DFT results

Task: estimate the MGGAC result for MgZrIn6 [P4/mmm].
Answer: DOS within ~0.2 eV of E_F 0.450 states/eV per atom

Q: What does revTPSS give for Pd2In3 [P-3m1] (-1% uniaxial strain along [11-20])?
A: The DOS within ~0.2 eV of E_F is 0.297 states/eV per atom.